Simulation summary

Crystal & Symmetry & Method & Remark & Result \\
\hline
Sn2GeSi7 & R3m & vdW-DF2 & doubtful: it includes the strain energy of another functional's geometry & enthalpy of formation 0.20 eV/atom \\
FrCs3Br4 & Cmmm & PET-MAD-S 1.6 (machine-learned potential) & - & volume per atom 50.0 Å^3/atom \\
Zr8Se3S & Imm2 & HSEsol & - & D(E) averaged from about 0.4 eV below to about 0.4 eV above E_F 0.408 states/eV per atom; alloy formation enthalpy from the P63/mmc parent compounds Zr2S and Zr2Se 6.233 meV/atom \\
SrIrPdGa2 & I-4m2 & r2SCAN meta-GGA & - & room-temperature resistivity 22.5 μΩ·cm \\